CoPt2 (Cmcm), (001) surface, 9.5 Å thick layer by DFT-PBEsol -> average nearest-neighbor distance 2.587 angstrom, film thickness (nucleus to nucleus) 7.611 angstrom, shortest interatomic distance 2.493 angstrom
Bi2CoTi4 (C2/c), neutral Ti vacancy, periodic cell with 28 atoms by DFT-HSE06 -> DOS within ~0.4 eV of EF 0.551 states/eV per atom
Cu5OSe2 (P2_1/m), substitutional I on the Se site, 1 in every 8 substituted by SG4 (remark: doubtful: it includes the strain energy of another functional's geometry) -> substitution energy E_sub 0.38 eV
Y3CoNi2 (P4/mmm), neutral Co vacancy, 24-atom cell by DFT-PBEsol -> mean outward relaxation of the nearest neighbours around the defect 0.009 angstrom, displacement d_max of the most displaced host atom 0.065 angstrom
CrNb4Si3, (101) film, around 9 angstroms thick, outermost niobium swapped out for vanadium by DFT-HSE06 -> theoretical band gap 0.00 eV
Ag4Au4Pt (I4/mmm), (001) surface, 6.2 Å thick layer by DFT-r2SCAN -> specific surface energy 1.14 J/m^2
CrW3 (Fm-3m), (110) surface, 6.5 Å thick layer by SevenNet-l3i5 (machine-learned potential) -> specific surface energy 3.57 J/m^2
ordered LiBa0.5Sr0.5Bi (P-3m1), (11-20) surface, 4.9 Å thick layer by DFT-HSE06 -> valence band maximum below the vacuum level 3.40 eV
Al2Pd3Zn2 (R-3m) by DFT-PBEsol -> atomic volume 15.0 A^3/atom
WMo2SnS8 (P-6m2), Se substituting for S (site 1 of 4), 1 in 24 by r2SCAN+D3(BJ) -> unit-cell edge length a 3.277 angstrom, cell length c 24.64 angstrom, mean dopant-site bond length (CN = 3) 2.547 angstrom, volumetric strain based on volume per atom 0.628 %
Na4SnSe4 (P-421c), (001) surface, 10.9 Å film by PET-MAD-S 1.6 (machine-learned potential) -> specific surface energy 0.35 J/m^2
Ba2RhNi2 (R-3m), (11-20) surface, 6.3 Å film by DFT-PBEsol -> specific surface energy 0.88 J/m^2
CoIrNb2 (Pmn2_1) by PBEsol+DMFT -> maximum long-time d-shell magnetic moment in the paramagnetic phase 0.209 μB, largest instantaneous d-shell magnetic moment 1.734 μB, quasiparticle mass enhancement 1.235
Zr3TiCo4Ge4 (Pm) by DFT-r2SCAN -> average bond length from Zr to its 16 closest atoms 3.017 angstrom, average bond length from Ti to its 16 closest atoms 2.986 angstrom
Ca3Ni2O6 (I4/mmm) by DFT-PBEsol -> atomic volume 11.5 A^3/atom
C4Hf2Ti3 (C2/m), substitutional B on the C site (next to 1 Hf and 5 Ti), 1 in every 12 substituted by N12 (remark: doubtful: it includes the strain energy of another functional's geometry) -> substitution energy E_sub 0.81 eV
MoNb2Zn (P4/mmm), (110) surface, 4.6 Å thick layer by rev-vdW-DF2 -> DOS within ~0.2 eV of EF 1.461 states/eV per atom
Ba3O6W (C2/m), (010) surface, 6.1 Å thick layer by DFT-r2SCAN -> conduction band minimum below the vacuum level 1.42 eV
BaGeNi (P4/nmm) by DFT-PBEsol -> lowest zone-center optical phonon frequency (negative if imaginary) 49.51 cm⁻¹
Ga2Mg3Rh (Immm), (001) surface, 7.7 Å thick layer by DFT-HSE06 -> DOS within ~0.2 eV of EF 0.462 states/eV per atom
Cd2SnO4 (Pbam), Li substituting for Cd, 1 in 8 by DFT-r2SCAN -> substitution energy E_sub 0.56 eV
CuMoPt2 (P4/mmm), (110) surface, 7.8 Å thick layer by SOGGA (remark: doubtful: it includes the strain energy of another functional's geometry) -> specific surface energy 2.82 J/m^2
Co5Mn2Ni (I4/mmm), substitutional Li on the Mn site, 1 in every 8 substituted by MACE-MPA-0 (machine-learned potential) -> substitution energy E_sub 0.72 eV
ordered Ba0.5Sr0.5SnF6 (R-3m) by DFT-PBEsol -> strong-absorption onset (α = 10 μm⁻¹) 6.159 eV, optical reflectance for 589 nm light 5.073 %, refractive index at 589 nm 1.581, Im(ñ) at 589 nm 0.000, refractive index at 193 nm 1.889, Im(ñ) at 193 nm 0.237
CuMoNi (P-6m2), (11-20) surface, 10.2 Å thick layer by DFT (LDA) -> work function φ 5.33 eV
CoFeTaTi (F-43m), neutral Ta-on-Co antisite defect, periodic cell with 32 atoms by DFT-PBEsol -> DOS within ~0.4 eV of EF 0.901 states/eV per atom, spin polarization near the Fermi level 19.55 %, highest spin moment of any atom 1.019 μB
Ta2Si (I4/mcm), Zn substituting for Si, 1 in 8 by DFT-r2SCAN -> substitution energy E_sub 1.45 eV
AlPt7 (Fm-3m) by optB86b-vdW -> DOS within ~0.4 eV of EF 0.993 states/eV per atom
Al8Fe4Zr (I4/mmm) by HISS -> DOS within ~0.4 eV of EF 0.285 states/eV per atom, spin polarization near the Fermi level -19.65 %, highest spin moment of any atom 2.545 μB
AlFeMnMo (F-43m), substitutional Ti on the Mn site, 1 in every 8 substituted by DFT-PBEsol -> DOS within ~0.4 eV of EF 0.651 states/eV per atom, spin polarization near the Fermi level 1.68 %, net spin magnetization integrated over the cell 2.217 μB, highest spin moment of any atom 0.649 μB
ordered LaFeSi0.75Ge1.25 (Cm) by BEEF-vdW (remark: doubtful: it includes the strain energy of another functional's geometry) -> formation energy -0.56 eV per atom
SrCo3B2 (P6/mmm), neutral Sr vacancy, 36-atom cell, from the pure elements by MACE-MPA-0 (machine-learned potential) -> formation energy 0.55 eV